First-principles data

crystal  symmetry  case  method  result
PbAlGeH  P3m1  cell parameters taken from BaAlGeH  DFT-PBEsol  mean nearest-neighbor separation 2.166 Å; avg. NN distance at the Pb site (3 neighbors) 2.613 Å
TaGaN2  P3m1  cell parameters taken from TaAlN2  DFT-PBEsol  mean nearest-neighbor separation 1.947 Å; avg. NN distance at the Ga site (4 neighbors) 1.911 Å
ordered Ga0.5Al0.5N  P4/nmm  cell parameters taken from ScAlN2  DFT-PBEsol  mean nearest-neighbor separation 2.066 Å; avg. NN distance at the Ga site (6 neighbors) 2.162 Å
TiN  Fm-3m  on the lattice of TiC  DFT-PBEsol  mean nearest-neighbor separation 2.147 Å; avg. NN distance at the N site (6 neighbors) 2.147 Å
Ti2NbCN2  I4mm  cell parameters taken from Ti2VCN2  DFT (r2SCAN)  mean nearest-neighbor separation 2.061 Å; avg. NN distance at the Nb site (6 neighbors) 2.118 Å
Li3As (trilithium arsenide)  P6_3/mmc  cell parameters taken from Li3P  DFT-PBEsol  mean nearest-neighbor separation 2.448 Å; avg. NN distance at the As site (11 neighbors) 2.604 Å
InBPSb  R3m  +3% biaxial strain in the (0001) plane, other dimensions held  DFT-PBEsol  mean nearest-neighbor separation 2.219 Å; shortest P–neighbor distance in the first coordination shell 1.959 Å; largest P–ligand distance in the first coordination shell 1.959 Å
half-Heusler LiGaSi  -  cell parameters taken from LiAlSi  DFT (r2SCAN)  mean nearest-neighbor separation 2.559 Å; avg. NN distance at the Ga site (4 neighbors) 2.559 Å
NbRuSb  F-43m  on the lattice of NbFeSb  DFT-PBEsol  mean nearest-neighbor separation 2.549 Å; avg. NN distance at the Ru site (8 neighbors) 2.549 Å
fcc iridium  Fm-3m  strained +6.75% in shear between [001] and [110]  DFT-PBEsol  mean nearest-neighbor separation 2.644 Å; shortest Ir–neighbor distance in the first coordination shell 2.644 Å; largest Ir–ligand distance in the first coordination shell 2.773 Å
CsO3Cl  R3m  cell parameters taken from RbO3Cl  DFT (r2SCAN)  mean nearest-neighbor separation 1.810 Å; avg. NN distance at the Cs site (9 neighbors) 3.088 Å
AsAlNP  Pmm2  cell parameters taken from GaAlNP  DFT (r2SCAN)  mean nearest-neighbor separation 2.042 Å; avg. NN distance at the As site (4 neighbors) 2.205 Å
NiCoSi2  P4/mmm  cell parameters taken from RuCoSi2  DFT-PBEsol  mean nearest-neighbor separation 2.450 Å; avg. NN distance at the Ni site (14 neighbors) 2.630 Å
bcc metallic lithium  -  +1.6% biaxial (001) strain at constant perpendicular cell length  DFT-PBEsol  mean nearest-neighbor separation 3.006 Å; shortest Li–neighbor distance in the first coordination shell 3.006 Å; largest Li–ligand distance in the first coordination shell 3.006 Å
face-centered cubic aluminium  -  +2% uniaxial deformation along [001], cell otherwise fixed  DFT-PBEsol  mean nearest-neighbor separation 2.838 Å; shortest Al–neighbor distance in the first coordination shell 2.838 Å; largest Al–ligand distance in the first coordination shell 2.867 Å
CoSi  P213  on the lattice of TcSi  DFT-PBEsol  mean nearest-neighbor separation 2.307 Å; avg. NN distance at the Co site (13 neighbors) 2.712 Å